Task: estimate the transition-state theory on rev-vdW-DF2//r²SCAN+rVV10 result for the reaction [C6H6N]* + GaCl3 → Cl* + [C6H6N]GaCl2 at a full inhibitor layer of aniline (bound by aniline → C6H6N* + ½ H2; 4.5 per nm²) on pristine TiN(100) (surface cell area 1.78 nm², p = 10 Pa) (remark: not checked against measurements; an unconfirmed saddle; with estimated vibrations).
Answer: log10 of the backward rate constant (s⁻¹) at 250 °C 8.3 and log10 of the reactive sticking coefficient at 250 °C -13.4

Task: estimate the HSE06-D3(BJ)//r²SCAN+rVV10 result for the reaction HfCl4 → HfCl3* + Cl* at a full inhibitor layer of 1,2,4-triazole (bound by triazole + OH* → C2H2N3* + H2O; 4.2 per nm²) on amorphous HfO2 with 6.7 OH per nm² (1.19 nm² cell) (remark: not checked against measurements; one patch of a glass that a learned potential made).
Answer: transition-state energy referenced to the reactants at infinite separation 0.71 eV, reaction barrier from the adsorbed state 2.24 eV, ΔE_TS, inhibited minus uninhibited surface, each at its best site 3.08 eV and reaction energy from the separated reactants to the adsorbed products -0.29 eV

Q: What does optB88-vdW//r²SCAN+rVV10 give for the reaction [C4H9S]* + HfI4 → I* + [C4H9S]HfI3 at a full inhibitor layer of butanethiol (bound by BuSH → C4H9S* + ½ H2; 6.1 per nm²), less one molecule per cell, on bare W(110) (1.48 nm² cell) (remark: not checked against measurements; the reference layer relaxed to a lower form)?
A: The reaction energy from the separated reactants to the adsorbed products is 0.33 eV and the net reaction energy with reactants and products at infinite separation is 1.15 eV.

Q: What does rev-vdW-DF2//r²SCAN+rVV10 give for the reaction [C2H3O2]* + Ru(acac)2(CO)2 → [C2H3O2]Ru(acac)2(CO)* + CO (Ru(acac)2(CO)2 = bis(acetylacetonato)dicarbonylruthenium) at a full inhibitor layer of acetic acid (bound by AcOH + OH* → C2H3O2* + H2O; 0.7 per nm²) on methylated amorphous SiO2 with 2.8 Si-CH3/nm² and 1.4 OH/nm² (model of SiOCH) (surface cell area 1.45 nm²) (remark: not checked against measurements; crowded by its periodic images; one patch of a glass that a learned potential made; the slab may have a lower form)?
A: The reaction barrier from the adsorbed state is 2.93 eV.

Task: estimate the transition-state theory on rev-vdW-DF2//r²SCAN+rVV10 result for the reaction [C6H6N]* + SiH(NMe2)3 → NMe2* + [C6H6N]SiH(NMe2)2 (SiH(NMe2)3 = tris(dimethylamino)silane) at a full inhibitor layer of aniline (bound by aniline → C6H6N* + ½ H2; 5.4 per nm²) on bare (111) face of copper (surface cell area 1.48 nm², p = 10 Pa) (remark: not checked against measurements; a surface atom is drawn up, over an unknown barrier; with estimated vibrations).
Answer: Arrhenius desorption energy E_des of the gaseous product, T = 250 °C 0.63 eV and lg(k_des/s⁻¹) for gaseous product desorption, T = 250 °C 12.3